First-principles data

Crystal, Symmetry, System, Method, Result
tetragonal Ag2SrTe2, "I4/mmm, #139", -, DFT-HSE06, calculated Eg 1.27 eV
CoPdO2 delafossite, -, [1-100] axis strained uniaxially by +0.75%, DFT-HSE06, "average DOS within approximately ±0.2 eV of the Fermi level 0.077 states/eV per atom; strain energy 0.555 meV/atom; σ (uniaxial, tension positive) 2.366 GPa"
tetragonal ScY2Ag, "P4/mmm, #123", in the MgY2Sc lattice, DFT-HSE06, average DOS within approximately ±0.2 eV of the Fermi level 1.268 states/eV per atom; ⟨vF⟩ 2.005 10⁵ m/s
TaRe3, P2/m, -, DFT (LDA), V/N 15.0 Å³/atom
tetragonal AuRaTeF, "P4/nmm, #129", -, DFT-r2SCAN, lowest zone-centre optic mode frequency (negative when imaginary) -43.37 1/cm
hexagonal MoSTe, "P-6m2, #187", -, rVV10, V/N 22.2 Å³/atom
tetragonal Ir2CaAs2, "I4/mmm, #139", in the SrIr2As2 lattice, DFT-r2SCAN, average DOS within approximately ±0.2 eV of the Fermi level 0.395 states/eV per atom
rhombohedral Cu3SbTeS3, "R3m, #160", -, DFT-HSE06, E_form -0.24 eV/atom